Calculated properties

Calculations on a freestanding sheet of manganese phosphorus trisulfide (MnPS₃) with PBE (remark: not the ground state) yield a VBM depth below vacuum of 5.3 eV.

Calculations on a freestanding sheet of nickel bromide (NiBr₂) (on the lattice of NiCl2) with LDA yield a VBM depth below vacuum of 5.3 eV.

With HSE06@PBE, we obtain for a freestanding sheet of BiSbTe₃ a VBM depth below vacuum of 5.2 eV.

Calculations on a freestanding sheet of GaSbSe₂Te with PBEsol (remark: doubtful) yield a VBM depth below vacuum of 5.3 eV.

Calculations on a freestanding sheet of gallium(II) sulfide (GaS) with PBE0@PBE yield a VBM depth below vacuum of 7.1 eV.

With HSE06, we obtain for a sheet of HfTi2Se6 (on the lattice of HfZr2Se6) a VBM depth below vacuum of 6.0 eV.

Calculations on a freestanding sheet of WMo₃SSe₇ (+2% biaxial strain in its plane) with LAK (remark: doubtful) yield a VBM depth below vacuum of 5.6 eV.

With PBEsol, we obtain for a sheet of AgBiCl4 (+2% uniaxial strain along a shortest lattice vector) a VBM depth below vacuum of 6.3 eV.

Calculations on a sheet of Zn2PBr (+1.5% uniaxial strain along a shortest lattice vector, other dimensions held) with PBEsol (remark: doubtful) yield a VBM depth below vacuum of 4.3 eV.

Calculations on a freestanding sheet of In₅GaTe₆ (indium gallium telluride) with PBEsol yield a VBM depth below vacuum of 5.4 eV.

With PW91, we obtain for a freestanding sheet of Ga₂NCl a VBM depth below vacuum of 5.7 eV.

With LDA, we obtain for a freestanding sheet of HfSn₃Se₈ (hafnium tin selenide) (+2% biaxial strain in its plane) a VBM depth below vacuum of 6.2 eV.